Simulation summary

At the PBE level, B2S2Te (space group I41md) (at 3 GPa) shows a calculated E_g (direct) of 1.837 eV.
At the PBE level, BaLaInO4 (space group I4mm, #107) shows an average volume per atom of 16.4 Å3/atom.
According to MACE-MPA-0 (machine-learned potential), BiSb (space group R3m) (+4.5% uniaxial strain along [0001]) (remark: doubtful: it relaxed to a cell whose proportions differ from the given one's by over 8%) has an energy difference ΔE with respect to the unstrained lattice of 3.565 meV/atom and a σ (uniaxial, tension positive) of 0.751 GPa.
At the r2SCAN level, antiperovskite Sc3AlC (with the lattice vectors of Sc3GaC) (remark: doubtful) shows a density of states within about 0.2 eV of the Fermi energy of 0.130 states/eV per atom.